1. BeNH [P-3m1]: r2SCAN+rVV10 density 1.93 g/cm³, energy above competing phases 97 meV/atom, cohesive energy 4.49 eV/atom
2. KMoO₆V [No. 9]: DD-r2SCANH with spin-orbit coupling excess of the least direct gap over the band gap by DD-r2SCANH 0.05 eV
3. hexagonal niobium disilicide: DFT (r2SCAN) net magnetic moment 0.0 μB/atom
4. O₈Sn₃Zr [No. 3]: DD-r2SCANH with spin-orbit coupling calculated band gap 5.2 eV
5. Ir₂MgTi [No. 225]: DFT (r2SCAN) energy above competing phases -80 meV/atom
6. Hg4Ga2Te6IBr [P1], temperature: 300: Boltzmann equation in r2SCAN+rVV10 mean lattice thermal conductivity in r2SCAN with dispersion forces at 300 K 0.47 W/(m K), lattice thermal conductivity in its worst direction at 300 K by the Boltzmann equation in r2SCAN 0.41 W/(m K), ratio of the best direction's lattice thermal conductivity to the worst's at 300 K by the Boltzmann equation in r2SCAN 1.39, mean width of the phonons, as a share of their frequency, at 300 K by the Boltzmann equation in r2SCAN 4.17 %, share of the lattice thermal conductivity that is tunnelling between modes at 300 K by the Boltzmann equation in r2SCAN 14.68 %
7. Be₂S₅Zn₃ [No. 119], bands: hse06, direction: fastest, kelvin: 300, field: 100, length: 50: ensemble Monte Carlo (on r2SCAN's valleys corrected by HSE06) electron mobility along the field by Monte Carlo 210 cm²/(V s)
8. iron(III) oxybromide [No. 59]: Meep, on r2SCAN+U with the gap of HSE06 wire-grid extinction ratio at 365 nm 10.4 dB, wire-grid transmittance at 365 nm 79 %